Calculated properties

Q: What does r²SCAN+rVV10 give for an unsupported 2-cation-layer ZrO2 (-111) slab cleaved from the monoclinic P21/c phase (exchange of one O for 2 F on both faces, 4 per face per 44 Å² cell) (remark: not checked against measurements; it may have no barrier to the lower form; only metastable)?
A: The cation layer 1 effective coordination number (layers numbered from the higher-vacuum-level side) is 6.7 and the cation layer 2 effective coordination number (layers numbered from the higher-vacuum-level side) is 6.6.

Q: What does r²SCAN+rVV10 give for a vacuum-separated Hf0.5Zr0.5O2 (201) slab containing 7 cation planes and constructed from the antipolar orthorhombic structure (space group Pbca) (Miller indices referred to a 10.0 × 5.2 × 5.1 Å cell, alternating Hf and Zr planes, clean surface) (remark: not checked against measurements)?
A: The cation layer 1 effective coordination number (layers numbered from the higher-vacuum-level side) is 4.8, the cation layer 2 effective coordination number (layers numbered from the higher-vacuum-level side) is 6.4, the cation layer 3 effective coordination number (layers numbered from the higher-vacuum-level side) is 6.8, the cation layer 4 effective coordination number (layers numbered from the higher-vacuum-level side) is 6.9, the cation layer 5 effective coordination number (layers numbered from the higher-vacuum-level side) is 6.8 and the cation layer 6 effective coordination number (layers numbered from the higher-vacuum-level side) is 6.4.